compound; symmetry; theory; volume [A^3/atom]
TiNi₃Si₂; C2/m, #12; PBEsol; 12.2